DFT results

lithium chromium iron oxide (Li3CrFe4O8) (C2/m, no. 12) by PBE+U => lattice parameter a 10.33 angstrom, b-axis length 6.083 angstrom, lattice parameter c 6.135 angstrom, conventional-cell β 125.9 degrees
strontium copper oxide (SrCu2O2) (I4_1/amd, no. 141), (001)-plane biaxial strain: +1.6% by rigid-ion Morse (force field) (remark: doubtful: it relaxed to a cell whose proportions differ from the given one's by over 8%) => average volume per atom 14.0 Å³/atom
indium gallium aluminum oxide (InGa2AlO6) (Cm, no. 8), uniaxially strained by +3% along [010], zero transverse strain by LDA => me* 0.24 mₑ
Rb2PtCl4 (P4/mmm) by PBE => me* 0.94 mₑ